The reaction RuO4 → RuO3* + O* at a full inhibitor layer of diethyl sulfide (bound by Et2S → C2H5S* + C2H5*; 2.2 per nm²) on pristine TiN(100) (1.78 nm² cell) was studied in optB88-vdW//r2SCAN+rVV10 (remark: not checked against measurements; an unconfirmed saddle; its electronic state is in doubt; other bonds change too), where its activation barrier from the adsorbed state equals 0.08 eV.
Within transition-state theory on rev-vdW-DF2//r2SCAN+rVV10, the reaction Ru(tmm)(CO)3 → Ru(tmm)(CO)2* + CO (Ru(tmm)(CO)3 = tricarbonyl(trimethylenemethane)ruthenium) at a full inhibitor layer of (dimethylamino)trimethylsilane (bound by SiMe3(NMe2) + H* → SiC3H9* + C2H7N; 3.1 per nm²) on hydroxylated monoclinic HfO2(-111), with 2.3 terminal OH and 2.3 bridging OH per nm² (1.31 nm² cell, gas at 10 Pa) (remark: not checked against measurements; from a constrained structure, not a true saddle; with estimated vibrations) is found to have an Arrhenius activation energy E$_{a}$ with the adsorbed state as initial state, T = 250 °C of 4.95 eV, a lg(k/s⁻¹) for the reaction starting from the adsorbed state, 250 °C of -34.9 and a log10 of the reaction probability at 250 °C of -50.1.
Within r2SCAN+rVV10, MoCl5 adsorbed on a full inhibitor layer of (dimethylamino)dimethyl(3,3,3-trifluoropropyl)silane (bound by SiMe2(C2H4CF3)(NMe2) + H* → SiC5H10F3* + C2H7N; 2.1 per nm²) on a-SiO$_{2}$ (4.1 OH/nm²) (1.45 nm² cell) (remark: not checked against measurements; one patch of a glass that a learned potential made; the slab has a lower form) is found to have an E$_{ads}$ of the molecule (negative = bound) of -0.63 eV.
The reaction Ru(EtCp)2 → C14H17Ru* + H* (by C-H scission, with the H going to the surface's O; Ru(EtCp)2 = bis(ethylcyclopentadienyl)ruthenium) at a full inhibitor layer of aniline (bound by aniline → C6H6N* + ½ H2; 4.0 per nm²) on Ru(0001)-(2×2)-O (0.25 ML, hcp sites) (1.76 nm² cell, gas at 10 Pa) was studied in transition-state theory on r2SCAN+rVV10 (remark: not checked against measurements; the inhibitors move aside, over an unknown barrier; with estimated vibrations), where its log10 of the forward prefactor in s⁻¹ at 250 °C, with the adsorbed state as the initial state equals 13.5 and its lg(k/s⁻¹) for the reaction starting from the adsorbed state, 250 °C equals -9.2.
Within transition-state theory on r2SCAN+rVV10, the reaction C6H5S* + H2 → PhSH + H* at a full inhibitor layer of benzenethiol (bound by PhSH → C6H5S* + ½ H2; 5.4 per nm²) on bare Cu(111) (1.48 nm² cell, gas at 10 Pa) (remark: this method missed its lab check on layers' densities and losses; a higher saddle may lie on the way; may be too slow, as its settled product isn't used; the loss may only thin the layer) is found to have a log10 of the net rate per site in s⁻¹ at 150 °C, ignoring competing reactions of -7.7, a log10 of the net rate per site in s⁻¹ at 250 °C, ignoring competing reactions of -5.6, a log10 of the net rate per site in s⁻¹ at 350 °C, ignoring competing reactions of -4.2 and a log10 of the net rate per site in s⁻¹ at 450 °C, ignoring competing reactions of -3.1.
Within rev-vdW-DF2//r2SCAN+rVV10, WF6 adsorbed on a full inhibitor layer of (dimethylamino)trimethylsilane (bound by SiMe3(NMe2) + H* → SiC3H9* + C2H7N; 2.7 per nm²) on a-Al$_{2}$O$_{3}$ (7.2 OH/nm²) (1.11 nm² cell) (remark: not checked against measurements; one patch of a glass that a learned potential made; the slab has a lower form) is found to have an E$_{ads}$ of the molecule (negative = bound) of -0.21 eV.
Within r2SCAN+rVV10, MoCl5 adsorbed on a full inhibitor layer of pinacolborane (bound by HBpin → BC6H12O2* + ½ H2; 2.7 per nm²) on W(110) (clean surface) (1.48 nm² cell) (remark: it binds more strongly between the inhibitors; the adsorbed precursor is ionized, so this holds only at about one per cell) is found to have a d(Cl_mol···H_inh), shortest of 2.38 angstrom and an adsorbate net charge from Bader analysis of -0.87 e.